| formula | space group | method | calculated band-gap energy [eV] |
|---|---|---|---|
| hexagonal SrHSBr | No. 186 | MN15 | 6.08 |